Simulation summary

According to SCAN, TiRuO₄ (Cmmm) has a total magnetic moment per atom of 0.00 μB/atom.